1. Ir<sub>3</sub>CsGe<sub>5</sub> (P6/mmm), (0001) surface: r2SCAN+rVV10 work function 2.35 eV